Simulation summary

| Crystal | Symmetry | Theory | Remark | Mixing energy relative to NbC and NbSi in the Fm-3m structure [meV per atom] |
|---|---|---|---|---|
| Nb4Si3C | Pm-3m | PBEsol | doubtful: it includes the strain energy of another functional's geometry | 287.4 |